{"compound": "KErTe2", "space_group": "R-3m", "method": "PBE", "remark": "4f moments left out", "magnetic moment per atom [μ_B/atom]": 0.00}
{"compound": "Ti₇Ni₁₆Si₆", "space_group": "#225", "system": "compare: mixture", "method": "LDA against the same mixture", "LDA energy relative to the mixture of competing phases [meV/atom]": 42}
{"compound": "CsFe(CO₃)₂", "space_group": "#122", "method": "r²SCAN", "crystal density [g cm⁻³]": 3.19, "formation energy ΔEcp relative to the most competing phases [meV/atom]": 38, "atomization energy per atom [eV per atom]": 5.38}
{"compound": "KFe₂F₆", "space_group": "#163", "method": "r2SCAN+U+rVV10", "atomic volume [A^3/atom]": 15.4}
{"compound": "Y₂Co₃", "space_group": "#64", "method": "r²SCAN", "atomic volume [A^3/atom]": 18.1}
{"compound": "KCuZrS₃", "space_group": "#63", "method": "HSEsol", "formation enthalpy [eV per atom]": -1.47}
{"compound": "Y₃IrAl₅", "space_group": "#189", "method": "r²SCAN", "magnetic moment per atom [μ_B/atom]": 0.00}
{"compound": "Mn2IrGe", "space_group": "I-4m2", "method": "r²SCAN", "magnetic moment per atom [μ_B/atom]": 0.00}